When an O atom (bonded to 1 Ga and 3 Zn; 3.14 Å from the defect) at an O vacancy holding one H (charge -1; as H on metal; the missing O was bonded to 1 Ga and 3 Zn; nearest metals Zn at 2.0 Å, Ga at 2.2 Å, Zn at 2.5 Å, Zn at 2.5 Å and Zn at 2.7 Å) in low-density amorphous InGaZnO$_{4}$ (5.53 g/cm³) is calculated with HSE06 on r2SCAN geometries (remark: such values missed their lab check; a learned potential made the glass; it may ionize in a larger cell; metals trap two of the electrons, and in HSE06 such forms are almost never as stable as charge +1), the ¹⁷O quadrupolar coupling constant C_Q is 3.02 MHz.
We ran RPBE on Ag_Al at the Σ3 (112)[1-10] STGB in CsCl-type NiAl (one segregated atom for every 0.80 nm² of boundary) (remark: not checked against measurements) and found that its segregation energy at the most stable site, relative to a substitutional site in bulk NiAl (negative = favorable segregation) is -0.35 eV.
We ran PBEsol ΔSCF on r2SCAN geometries on F on O's site next to a vacancy of In in bixbyite In2O3 (Ia-3) (charge -2, on the In site with 6 O at 2.18 Å, atom: O with 3 In at 2.04 to 2.13 Å, 2.4 Å from the defect) (remark: such values missed their lab check) and found that its change in oxygen 1s binding energy from its perfect-crystal value is -1.46 eV.
We ran HSE06 on r2SCAN+rVV10 geometries on monoclinic (P21/c) HfO$_{2}$ where Y and Gd occupy 3.12% and 3.12% of the cation sites and compensating vacancies occupy 1.56% of the O sites (relaxed lattice parameters and positions (zero stress), one Hf$_{30}$YGdO$_{63}$ SQS, no configurational averaging) (remark: not checked against measurements; 4f levels left out) and found that its calculated E$_{g}$ (counting any defect levels) is 5.05 eV.
We ran ωB97M-V//ωB97X-D3(BJ) on gaseous GaCl3(AsH3) (name: (arsine)trichlorogallium) (remark: not checked against measurements; DFT may falsely share the charge between the ion's pieces) and found that its IP_ad (cation is a complex of weakly interacting fragments) is 9.60 eV.
When gaseous c-C4F7 (name: heptafluorocyclobutyl radical) is calculated with ωB97M-V//ωB97X-D3(BJ) (remark: not checked against measurements), the vertical IE is 10.64 eV, the vertical first electron affinity is 2.23 eV and the vertical photodetachment energy of the anion is 3.85 eV.
When the Σ25 (710)[001] symmetric tilt grain boundary in β-Sn is calculated with DFT-PBEsol (remark: not checked against measurements; a lower structure may exist; the cut leaves faces that lie above the crystal's plain ones; may depend on the cell's size; the boundary is a wide layer), the interfacial work of separation is 0.92 J m⁻².
We ran BEEF-vdW on rev-vdW-DF2 geometries on an ordered monolayer of the carboxylic acid C19H38O2 (R-COOH → RCOO* + H*, R = octadecyl, H* on a surface anion) on adsorbate-free α-Al$_{2}$O$_{3}$(0001) (packing density 2.56 molecules/nm², 1 per supercell) (remark: this kind of calculation missed its lab check; such changes were mostly too negative; a surface atom has sunk, which raises the work function, and another form may be as low) and found that its work function change upon coating (vacuum level shift, no band bending) is 0.88 eV.
When the aqueous etch step in which water breaks the Si-O bond of the Sn-silicate cluster Si(OH)$_{3}$-OSn(OH)$_{3}$ with the aid of H$_{3}$PO$_{4}$ (with 3 extra explicit water molecules and 1 M etchant, via an associative route) is calculated with ωB97M-V/C-PCM//B3LYP-D4 (remark: this method missed its lab check; the change with temperature is unreliable; the metal has fewer neighbors than in many solids, so may react far more easily than its film; the metal may hold too few waters; forms with a further bridge, which can be much lower, were left out), the log10(k$_{Eyring}$/s⁻¹) per bond at 80 °C with 1 mol/L etchant is 2.6 and the log10(k$_{Eyring}$/s⁻¹) per bond at 160 °C with 1 mol/L etchant is 4.4.
When oxygen interstitial defect in a-In-Ga-O, In/Ga = 2/1 (at a site where it rests at charge 0 as a peroxide ion, with O bonded to Ga at 2.03 Å, In at 2.17 Å, In at 2.58 Å, and O bonded to Ga at 2.13 Å, In at 2.23 Å) is calculated with HISS (remark: a learned potential made the glass; not checked against measurements, and a related check on crystals missed; a single hole may be bound too weakly; one site in one model), the (0/−1) defect level below the bottom of the conduction band is -0.06 eV, the (−1/−2) defect level below the bottom of the conduction band is 1.67 eV, the (0/−1) defect level above the top of the valence band is 3.45 eV and the (−1/−2) defect level above the top of the valence band is 1.72 eV.
When P_Si defect 4.6 Å beneath the Si/Ti-terminated (131) surface of C54 TiSi$_{2}$ (cell edges a₀ < b₀ < c₀) is calculated with BEEF-vdW on rescaled rev-vdW-DF2 geometries (remark: the same calculation in rev-vdW-DF2 missed its lab check on pure metals), the substitution energy of P for Si (P referenced to gas-phase PH$_{3}$ minus 3/2 H$_{2}$, Si to solid Si) is -0.56 eV.
When CuAl (C2/m) (0.2 at.% excess Al, monoclinic angle β = 125°) is calculated with r2SCAN + transition-state theory with r2SCAN vibrations (remark: this method missed its lab check on diffusion in compounds; leaves out a mechanism that could be faster; a lower path may exist), the local Arrhenius slope −k$_{B}$ ∂ln D/∂(1/T) at 300 °C for net-transport, non-tracer D of Cu along c is 1.60 eV, the log₁₀(D$_{c}$ / cm² s⁻¹) for net Cu transport at 100 °C (non-tracer) is -24.4, the log₁₀(D$_{c}$ / cm² s⁻¹) for net Cu transport at 300 °C (non-tracer) is -16.8, the log₁₀(D$_{c}$ / cm² s⁻¹) for net Cu transport at 400 °C (non-tracer) is -14.7, the frequency factor D$_{0}$ for net transport of copper along c, as distinct from tracer diffusion is 0.002 cm²/s and the c-axis diffusion activation volume of Cu for net transport, not tracer diffusion is 0.60 atomic volumes.
When the reaction SiH4(g) → SiH3* + H* (dissociative adsorption) at the two atoms of one dimer (bare Si and bare Si) on Cl/Si(001)-(2×1), Cl-covered everywhere but the reaction site (2.36 nm² simulation cell) is calculated with transition-state theory on rev-vdW-DF2//r2SCAN+rVV10 (remark: r2SCAN+rVV10 missed its lab check on barriers), the common logarithm of the rate constant in s⁻¹ for the adsorbed reactant to cross the barrier at 800 °C is 10.9 and the common logarithm of the rate constant in s⁻¹ for the adsorbed reactant to cross the barrier at 1000 °C is 11.2.
When an O atom (bonded to 4 In at 2.06 to 2.24 Å) in non-crystalline In-Zn oxide of metal composition In:Zn = 5:1 (defect-free, melt-quenched sample 2) is calculated with HSE06 on r2SCAN geometries (remark: such values missed their lab check; a learned potential made the glass), the ¹⁷O quadrupolar coupling constant C_Q is 2.27 MHz.
When the initial uptake of trimethylgallium after the inhibitor (dimethylamino)trimethylsilane (100 Pa; a layer with a one-molecule gap in each cell wherever it stays) on pristine Mo(110) compared to a-Al$_{2}$O$_{3}$ with a surface OH density of 7.2 per nm² (precursor pressure of 10 Pa) is calculated with transition-state theory on optB88-vdW//r2SCAN+rVV10 (no better than guessing on published processes) (remark: r2SCAN+rVV10 missed its lab check on sticking probabilities; first steps on ideal surfaces, not a film's selectivity; one patch of a glass that a learned potential made; the slab has a lower form; this approach missed its lab check on selectivity; uptake on Mo(110) may be too high), the log10[uptake rate on Mo(110) / uptake rate on Al$_{2}$O$_{3}$] at 150 °C is 0.0.
When a free-standing 1.18 nm thick (111) film of Al$_{3}$Sc (Pm-3m) (slab of 5 atomic layers, ordered Cl adlayer (3.5 atoms/nm²) on the top surface, 300 K, transport along [1-21]) is calculated with RPBE on rescaled r2SCAN geometries (remark: not checked against measurements), the ballistic electrical conductance per unit transverse length is 4.13 G₀/nm, the Sharvin conductance per unit cross section G$_{Sh}$/A is 0.268 ×10¹⁵ S/m², the per-area ballistic conductance ratio (G/A)/(G/A)_bulk is 0.482, the conductivity relative to bulk at the same constant relaxation time is 0.181 and the G$_{bal}$/G$_{bal}$,clean along the same crystal direction is 0.786.